Simulation summary

Zn2HfSi (P4/mmm)
functional: DFT-LDA
D(E) averaged from about 0.2 eV below to about 0.2 eV above EF: 0.323 states/eV per atom
average Fermi velocity: 7.347 10⁵ m/s

ScLu3Se3O4 (Amm2)
functional: r2SCAN meta-GGA
remark: doubtful: the k-mesh, or the interpolation on it, may be too coarse
static dielectric constant: 47.4

CdAuCuSiTe4 (I-4)
functional: r2SCAN meta-GGA
E_f: -0.19 eV/atom

NiMoTa2 (P4/mmm)
functional: HSE06 hybrid DFT
V/N: 15.4 Å^3/atom

Li5AlO4 (P2/m)
functional: HSE06 hybrid DFT
volumetric mass density: 2.697 g cm⁻³
mean NN distance: 1.857 angstrom
cell parameter a: 4.969 angstrom
b: 3.014 angstrom
cell length c: 5.170 angstrom
∠(a, c) of the conventional cell: 92.23 deg
measured: Li5AlO4 (phase not stated): density = 2.22 g/cm³

In2YCsI4Br2 (P1)
functional: DFT-LDA
V/N: 41.0 Å^3/atom

TiSrN2 (P4/nmm)
functional: r2SCAN meta-GGA
remark: without LO-TO splitting
highest Γ-point phonon frequency: 827 cm-1

AlNa2I3 (Immm)
functional: HSE06 hybrid DFT
calculated Eg^dir: 2.517 eV